Simulation summary

With TPSS, we obtain for Zr3GeO8 (I-42m) (remark: doubtful: it includes the strain energy of another functional's geometry) an E_f of -3.1 eV atom⁻¹.
With PBE+D3(BJ), we obtain for SnGeSe4 (P2/m) (+3% biaxial strain in the (100) plane, other dimensions held) a theoretical energy gap of 0.0 eV.